Calculated properties

With DFT (r2SCAN), we obtain for La2AlRhO6 in Fm-3m a shortest Al–O distance of 1.87 Å, a shortest Rh–O distance of 2.00 Å and a shortest La–O distance of 2.73 Å.
With DFT (r2SCAN), we obtain for LaIrH6 in R-3m a shortest Ir–H distance of 1.66 Å and a shortest La–H distance of 2.45 Å.
With DFT (r2SCAN), we obtain for Na2Ti2Bi2O in I4/mmm a shortest Ti–O distance of 2.10 Å, a shortest Ti–Bi distance of 2.96 Å and a shortest Na–O distance of 3.07 Å.
Calculations on AcPd2Al3 in P6/mmm with DFT (r2SCAN) yield a shortest Pd–Al distance of 2.68 Å and a shortest Ac–Pd distance of 3.23 Å.
Calculations on MgTiPd2 in P4/mmm with DFT (r2SCAN) yield a shortest Ti–Pd distance of 2.68 Å and a shortest Mg–Pd distance of 2.83 Å.
With DFT (r2SCAN), we obtain for PdGaO2 in P6_3/mmc a shortest Ga–O distance of 1.97 Å and a shortest Pd–O distance of 2.02 Å.
With r2SCAN+rVV10, we obtain for VSe2 in P-6m2 a shortest V–Se distance of 2.49 Å.
With DFT (r2SCAN), we obtain for Cu2AuGa2 in C2/m a nearest-neighbour spacing d(Cu–Cu) of 2.39 Å, a shortest Cu–Ga distance of 2.43 Å and a shortest Cu–Au distance of 2.63 Å.
With r2SCAN+rVV10, we obtain for CaCuBi in F-43m a shortest Ca–Cu distance of 2.86 Å and a shortest Cu–Bi distance of 2.86 Å.
Calculations on Hf4RhAl in I422 with DFT (r2SCAN) yield a shortest Rh–Al distance of 2.64 Å and a shortest Hf–Al distance of 2.84 Å.
With r2SCAN+U, we obtain for Cu3Cr4(PO4)6 in P-1 a shortest P–O distance of 1.49 Å, a shortest Cr–O distance of 1.89 Å and a shortest Cu–O distance of 1.90 Å.
With DFT (r2SCAN), we obtain for MnCoP2 in Pmn21 a shortest Mn–P distance of 2.21 Å and a shortest Co–P distance of 2.23 Å.
With r2SCAN+rVV10, we obtain for Y3Se in P-6m2 a shortest Y–Se distance of 2.91 Å and a nearest-neighbour spacing d(Y–Y) of 3.59 Å.
Calculations on Ag2P2O7 in C2/m with DFT (r2SCAN) yield a shortest P–O distance of 1.51 Å and a shortest Ag–O distance of 2.12 Å.
With DFT (r2SCAN), we obtain for SrIrSb in Pnma a shortest Ir–Sb distance of 2.71 Å and a shortest Sr–Ir distance of 3.17 Å.
With r2SCAN+rVV10, we obtain for CaC18 in P-62m a nearest-neighbour spacing d(C–C) of 1.42 Å and a shortest Ca–C distance of 2.67 Å.